Calculated properties

1. Cu2SnTe3 in Imm2: rev-vdW-DF2 formation enthalpy -0.1 eV atom⁻¹; vs experiment: Cu2SnTe3 (phase not stated): formation enthalpy = -118.7 kJ/mol (298 K, EMF)
2. Hf3IrZr2 in R-3m: vdW-DF-cx formation enthalpy -0.4 eV atom⁻¹
3. Al3NiPtRh in P3m1: r2SCAN meta-GGA formation enthalpy -0.9 eV atom⁻¹
4. CaIr2Si2Sr in P4mm: rev-vdW-DF2 formation enthalpy -0.8 eV atom⁻¹
5. Sn3GeTe4 in P3m1: HSE06 hybrid DFT (remark: doubtful: it includes the strain energy of another functional's geometry) formation enthalpy -0.1 eV atom⁻¹
6. As2BaO8Zr in C2/m: r2SCAN+rVV10 (remark: doubtful: it includes the strain energy of another functional's geometry) formation enthalpy -2.5 eV atom⁻¹
7. W2VMo3Cr2 in I4mm: MACE-MPA-0 (machine-learned potential) formation enthalpy 0.0 eV atom⁻¹
8. BiLaO2S in I4mm: SCAN+rVV10 formation enthalpy -2.3 eV atom⁻¹
9. GeSi6C7 in I-4m2: DFT (PBEsol) formation enthalpy -0.2 eV atom⁻¹
10. AlBIr4Mg4 in C2/m: BEEF-vdW formation enthalpy -0.5 eV atom⁻¹
11. N2TiWZr2 in Amm2: DFT-LDA (remark: doubtful: it includes the strain energy of another functional's geometry) formation enthalpy -1.4 eV atom⁻¹
12. Lu2O7Zr2 in C2/m: r2SCAN meta-GGA formation enthalpy -3.7 eV atom⁻¹